Calculated properties

1. CeSi [Pnma], +0.8% uniaxial strain along [010]: SevenNet-l3i5 (machine-learned potential) E_strained − E_unstrained 0.272 meV/atom, uniaxial stress (tension positive) 0.467 GPa
2. ZnSnCl6 [R-3], -1.5% biaxial strain in the (0001) plane: PET-OMat-S (machine-learned potential) E_strained − E_unstrained 1.272 meV/atom, average in-plane stress (tensile positive) -0.568 GPa
3. paramelaconite (Cu4O3), ε_[100] = -0.75%, uniaxial: MACE-MPA-0 (machine-learned potential) E_strained − E_unstrained 0.188 meV/atom, uniaxial stress (tension positive) -0.650 GPa
4. Cu2CdGeTe4 [I-4, no. 82], -3% (001) biaxial strain: SevenNet-l3i5 (machine-learned potential) E_strained − E_unstrained 7.802 meV/atom, average in-plane stress (tensile positive) -1.429 GPa
5. Mg2LaSmCu4 [P-6m2, no. 187], ε_[0001] = -1%, uniaxial: MACE-MPA-0 (machine-learned potential) E_strained − E_unstrained 0.265 meV/atom, uniaxial stress (tension positive) -0.423 GPa
6. stannite-type Cu2HgSnTe4, +1.5% (100) biaxial strain: optPBE-vdW E_strained − E_unstrained 1.918 meV/atom, average in-plane stress (tensile positive) 0.657 GPa
7. WZ InAs, +3% [0001] uniaxial strain, lateral dimensions fixed: DFT-LDA E_strained − E_unstrained 8.690 meV/atom, uniaxial stress (tension positive) 3.256 GPa
8. Mn5Si3 [P63/mcm], -1% biaxial strain in the (0001) plane: DFT (PBEsol) E_strained − E_unstrained 3.943 meV/atom, average in-plane stress (tensile positive) -5.391 GPa
9. WAu4 [I4/m, no. 87], ε_[100] = -2%, uniaxial: r2SCAN meta-GGA E_strained − E_unstrained 1.264 meV/atom, uniaxial stress (tension positive) -1.105 GPa
10. MgCdHg4S6 [Cm], +1.6% uniaxial strain along [100]: PET-OMat-S (machine-learned potential) E_strained − E_unstrained 0.969 meV/atom, uniaxial stress (tension positive) 0.749 GPa
11. Mg7Zn [P-6m2, no. 187], ε_[1-100] = -0.5%, uniaxial: SevenNet-0 (machine-learned potential) E_strained − E_unstrained 0.046 meV/atom, uniaxial stress (tension positive) -0.128 GPa
12. In4P2BiSb [Pmm2, no. 25], ε_[100] = -0.5%, uniaxial: PBEsol+D3(BJ) E_strained − E_unstrained 0.160 meV/atom, uniaxial stress (tension positive) -0.343 GPa